Simulation summary

Q: What does hybrid DFT (HSE06) give for a pair made of silicon-site tin and copper in an interstitial position in quartz (silica) (P3221, no. 154) (charge 0, spin 1/2, about C1 symmetry, nucleus: Cu with 3 O at 1.97 to 2.05 Å, part of the defect, 3.0 Å from the atom with the most spin) (remark: not checked against measurements; this charge is never the stable one)?
A: The CQ(⁶³Cu) is -62.1 MHz and the asymmetry parameter of the electric-field-gradient (EFG) tensor is 0.18.